Calculated properties

crystal & symmetry & method & E$_f$ [eV per atom] \\
\hline
MnZrO3 & R3c & r2SCANh & -3.04 \\
Mn2PdAu & I4/mmm & r²SCAN & -0.43 \\
SnPtIrSiSb & P-3m1 & r2SCAN+rVV10 & -0.45 \\
zinc iron gold selenide ZnFeAuSe$_3$ & P222 & r2SCAN+rVV10 & -0.40 \\
Co$_3$Cd$_3$In$_4$ intermetallic & R-3m & r²SCAN & 0.20 \\
Ta$_3$V intermetallic & C2/m & r²SCAN & -0.03 \\
In2Ge2S3 & I213 & r2SCAN+rVV10 & -0.11 \\
potassium lithium titanium fluoride KLi$_3$Ti$_2$F$_{12}$ & P312 & r²SCAN & -3.38 \\